Computed values

When the Mg-Rh-Cu-Au compound Mg4Rh2CuAu (space group R-3m) is calculated with r2SCAN meta-GGA, the spectral width of the indefinite-permittivity range is 0.00 eV and the average interband dielectric loss factor ε″ over the 800–2500 nm band is 22.
We ran r2SCAN meta-GGA on La2Pt4GaGe3 (space group P-4m2) and found that its spectral width of the indefinite-permittivity range is 0.00 eV and its average interband dielectric loss factor ε″ over the 800–2500 nm band is 36.
When Y8GeSe3S3 (space group R-3m) is calculated with r2SCAN meta-GGA, the spectral width of the indefinite-permittivity range is 0.00 eV and the average interband dielectric loss factor ε″ over the 800–2500 nm band is 23.
When the Mg-Pd-Ga compound Mg3Pd4Ga4 (space group Immm) is calculated with r2SCAN meta-GGA, the spectral width of the indefinite-permittivity range is 0.00 eV and the average interband dielectric loss factor ε″ over the 800–2500 nm band is 57.
When calcium lanthanum scandium sulfide (Ca2LaScS4) (space group P2/m) is calculated with r2SCAN meta-GGA, the spectral width of the indefinite-permittivity range is 0.00 eV and the average interband dielectric loss factor ε″ over the 800–2500 nm band is 3.5.
We ran r2SCAN meta-GGA on the Cu-Ag-Zn compound Cu6AgZn12 (space group R-3) and found that its spectral width of the indefinite-permittivity range is 0.00 eV and its average interband dielectric loss factor ε″ over the 800–2500 nm band is 12.
When the Sc-Pd-Zn compound Sc3Pd2Zn4 (space group C2/m) is calculated with r2SCAN meta-GGA, the spectral width of the indefinite-permittivity range is 0.00 eV and the average interband dielectric loss factor ε″ over the 800–2500 nm band is 34.
We ran r2SCAN meta-GGA on the Mg-Pd-Ga-Al compound MgPd4GaAl2 (space group R-3m) and found that its spectral width of the indefinite-permittivity range is 0.00 eV and its average interband dielectric loss factor ε″ over the 800–2500 nm band is 14.